DFT results

| formula | system | functional | remark | result |
|---|---|---|---|---|
| hydroxylated α-cristobalite SiO2(101) surface with a single-silanol density of 4.9 OH/nm² | etch step (*O)2SiF2 + HF(g) → (*O)SiF3 + *OH (HF breaking the Si-O back bond; once the site has reacted with 1 HF), 1.63 nm² cell | r2SCAN+rVV10 | - | length of the new Si-F bond in the product 1.57 Å; length of the new O-H bond in the product 0.96 Å |
| amorphous In-Ga-Zn oxide (In:Ga:Zn = 1:3:6) | Zn atom (bonded to 4 O; 3.84 Å from the defect) (the higher in coupling of 2 such) at an O vacancy holding one H (charge -1; as H on metal; the missing O was bonded to 2 Ga and 1 Zn; nearest metals Ga at 1.8 Å, Zn at 2.0 Å, Ga at 2.4 Å, Zn at 2.5 Å and Zn at 3.1 Å) | HSE06 on r2SCAN geometries | such values missed their lab check; a learned potential made the glass; it may ionize in a larger cell; metals trap two of the electrons, and in HSE06 such forms are almost never as stable as charge +1; the sign means little, as η is near 1 | quadrupole coupling C_Q of ⁶⁷Zn -18.6 MHz |
| regular Zn-O bond near the a-SiO2/a-InGaZnO4 interface | 0.6 Å into the amorphous SiO2 from interface 1, total charge 0, reaction: Zn-O + HF → Zn-F + H-O | r2SCAN + harmonic transition-state theory | one path at one site in one model; only H's modes are counted, with one too many at the saddle; no tunnelling; not checked against measurements | kinetic isotope effect on the forward rate, hydrogen over deuterium (at 125 °C) 1.3; kinetic isotope effect on the forward rate, hydrogen over deuterium (at 400 °C) 1.2 |
| polar orthorhombic (Pca21) HfO2 with N on 3.12% of the anion sites and F on 3.12% of the anion sites | stress-free, Hf32O60N2F2 cell, single domain, axis 1 the long one and 3 along the polarization as counted from fluorite | r2SCAN+rVV10 | not checked against measurements | elastic constant C44 95 GPa; elastic constant C55 97 GPa; elastic constant C66 136 GPa |
| O_i near the a-Al2O3/a-InGaZn4O7 interface | 5.4 Å into the amorphous Al2O3 from interface 2, bonded to 1 O at charge +2, bonded to 4 Al at charge -2 | DFT-HSE06 | one site in one model; the defect moves or rebonds away from this site; its depth differs with its charge; this method missed its lab check | effective correlation energy U (charge 0) 1.85 eV |
| dissociation of adsorbed CHCOH into adsorbed CCOH and H on Ru(0001) | - | harmonic transition-state theory on optB88-vdW//rev-vdW-DF2 | the same calculation in rev-vdW-DF2 missed its lab check on barriers | log10 of the forward rate constant in s⁻¹ (200 °C) 5.9; log10 of the forward rate constant in s⁻¹ (300 °C) 7.2; log10 of the forward rate constant in s⁻¹ (400 °C) 8.1; log10 of the backward rate constant in s⁻¹ (300 °C, per site at unit coverages) 7.0; log10 of the reaction probability per collision from the gas (300 °C) 0.0 |
| the first intermediate in the aqueous cleavage of the Si-N bond of Si(NH2)2(OH)-NHSiH3 (a cluster model of silicon nitride) by OH⁻ with N(CH3)4⁺ | 3 further explicit waters, etchant at 1 mol/L, its parts already together, associative path; at this point: adduct | B3LYP-D4/C-PCM | - | Si-N distance (bond to the leaving group) 1.760 Å |
| wz-GaN with a cation-site La concentration of 8.33% | (0001) film at +3% biaxial strain, one quasi-random Ga44La4N48 cell | DFT (LDA) | the same calculation in HSE06 missed its lab check | calculated band gap (counting any defect levels) 1.49 eV |
| diamond cubic Si | hafnium at an interstitial site, charge +2, spin 1, about C3v symmetry, nucleus: Si with 4 Si at 2.35 to 2.36 Å, 4.53 Å from the atom with the most spin, mean of 6 alike | PBEsol on HSE06 geometries | the ground state is unsure; the isotropic part lacks core polarization | isotropic ²⁹Si hyperfine coupling a -11.0 MHz; axial ²⁹Si hyperfine coupling b (A∥ = a + 2b) -0.19 MHz |
| HfCp(NMe2)3 adsorbed on bare rutile SnO2(110) | coverage 0.78 per nm², intact | r2SCAN+rVV10 | partly dissociated, with a bond stretched by over 18%; electrons probably enter the slab's conduction band, so it's sensitive to the cell and method; a lower structure may have been missed; at best metastable, as a reacted form is lower in r2SCAN+rVV10 | net Bader charge on the adsorbate 1.41 e; vacuum level shift on adsorption -2.83 eV |
| dissociation of adsorbed CH3CHCH2 into adsorbed CH3CCH2 and H on Mo(110) | - | rev-vdW-DF2 | - | C-H distance in the transition state (breaking bond) 1.65 Å; magnitude of the transition state's imaginary frequency (rigid slab) 838 cm-1; net Bader charge on the adsorbate in the transition state -0.99 e; zero-point correction to the forward barrier -0.16 eV |
| the gas-phase dissociation CCl2Br2⁺ (rearranged) → CCl2Br + Br⁺ | - | ωB97M-V//ωB97X-D3(BJ) | not checked against measurements; the ion is at best metastable | dissociation energy at 0 K 3.74 eV |